Task: estimate the r2SCAN result for Ti6VMn6Fe2Ga2Si [C2/m, No. 12].
Answer: E_f -0.28 eV/atom

Task: estimate the r2SCAN result for Sr2AlO3 [Immm, No. 71].
Answer: compression modulus 107 GPa